Calculated properties

HSE gives GeMo<sub>2</sub>Te<sub>5</sub> (R3m) a theoretical direct band gap of 1.22 eV and a theoretical fundamental gap including spin–orbit effects of 0.00 eV.
r2SCAN+rVV10 predicts that PtWCl6 (P-1) has a crystallographic density D<sub>x</sub> of 5.04 g/cm3, an energy relative to competing phases of 102 meV per atom and an atomization energy per atom of 3.68 eV atom⁻¹.
HSE gives Sr2SeI2 (R-3m) a theoretical direct band gap of 4.37 eV.
G0W0 with the Bethe-Salpeter equation (from r2SCAN) gives MgB<sub>2</sub>O<sub>4</sub> (C2/c) a lowest zero-momentum exciton energy E<sub>X</sub> (G0W0/BSE) of 9.93 eV and a theoretical exciton binding energy included in the optical gap of 0.80 eV.
r2SCAN+U+rVV10 gives FeSeF<sub>7</sub> (R3c) a net spin moment of 0.00 μB per atom.
r²SCAN gives KBa<sub>4</sub>B<sub>3</sub>N<sub>6</sub> (Im-3m) a net spin moment of 0.00 μB per atom.
r²SCAN gives Cu<sub>2</sub>TaO<sub>4</sub> (I4<sub>1</sub>/amd) a crystallographic density D<sub>x</sub> of 6.98 g/cm3, an energy relative to competing phases of 172 meV per atom, an atomization energy per atom of 5.58 eV atom⁻¹ and an electronic density of states at the Fermi level N(E<sub>F</sub>) of 0.42 per eV per atom.
r²SCAN gives Co<sub>2</sub>Be (109) (I4/mmm) a workfunction of 5.03 eV.
r²SCAN predicts that Cu<sub>2</sub>GeTeSe<sub>2</sub> (011) (Imm2) has a surface energy of 0.37 J/m^2.
r²SCAN gives Sc<sub>3</sub>Ti<sub>3</sub>Mn<sub>6</sub>Ge<sub>4</sub>Si<sub>2</sub> (P-62m) a modulus of rigidity of 74 GPa and a Young's modulus of 177 GPa.
r²SCAN predicts that CoMnFeCrN<sub>4</sub> (P3m1) has a crystallographic density D<sub>x</sub> of 6.21 g/cm3, an energy relative to competing phases of 147 meV per atom, an atomization energy per atom of 4.68 eV atom⁻¹ and an electronic density of states at the Fermi level N(E<sub>F</sub>) of 0.31 per eV per atom.
r²SCAN gives Ca<sub>2</sub>OSe (P4/nmm) a formation energy of -2.48 eV atom⁻¹.
r²SCAN gives ScNi<sub>2</sub>Al<sub>2</sub>Si (Cmcm) a net spin moment of 0.00 μB per atom.
r2SCAN+U+rVV10 gives Cr<sub>3</sub>SbO<sub>6</sub> (R-3) a formation energy of -2.14 eV atom⁻¹.
r2SCAN+U gives Cu<sub>2</sub>FeRh<sub>3</sub>O<sub>7</sub> (P-1) a formation energy of -0.99 eV atom⁻¹.
r2SCAN+rVV10 predicts that a (012) slab of IrO(OH) (Pmn2<sub>1</sub>) (remark: may be polar) has a surface energy of 1.86 J/m^2.
r2SCAN+rVV10 gives Ir<sub>3</sub>BSb (P-1) a theoretical E<sub>gap</sub> of 0.00 eV.
r2SCAN+rVV10 predicts that NiSe<sub>4</sub> (P2<sub>1</sub>) has a largest local moment of 1.18 μ_B, a saturation magnetization of 0.00 T and a magnitude of the spin polarization at the Fermi level of 0.00 %.
r²SCAN gives ZrNb<sub>3</sub>Fe<sub>4</sub>Sb<sub>4</sub> (P-43m) a largest local moment of 0.87 μ_B, a saturation magnetization of 0.00 T, a magnitude of the spin polarization at the Fermi level of 0.00 % and an energy gain of the FM state over the most stable alternative spin configuration of -19 meV per magnetic atom.
r²SCAN predicts that SrTe (P6<sub>3</sub>/mmc) has a V/N of 38.2 Å3/atom.
r2SCAN+U predicts that Fe<sub>11</sub>O<sub>16</sub> (R-3m) has a modulus of rigidity of 65 GPa and a Young's modulus of 174 GPa.
r2SCAN+rVV10 predicts that GeV2O7 (Pa-3) has a net spin moment of 0.00 μB per atom.
r2SCAN+rVV10 gives CuCdAlTe<sub>3</sub> (51-2) (Cm) a surface energy of 0.47 J/m^2.
r2SCAN+U+rVV10 gives trirutile FeTa<sub>2</sub>O<sub>6</sub> a crystallographic density D<sub>x</sub> of 8.21 g/cm3 and an energy relative to competing phases of -48 meV per atom. When it is measured, the density is 7.9 g/cm³ (tapiolite, 298 K).